DFT results

1. Cd6Se5Te (space group C2/m), at 2 GPa: DFT-PBEsol electronic density of states near the Fermi level (within about 0.4 eV) 0.278 states/eV per atom
2. trigonal Mo₃TiSe₂Te₆ (space group P3m1, No. 156): DFT-HSE06 electronic density of states near the Fermi level (within about 0.4 eV) 0.118 states/eV per atom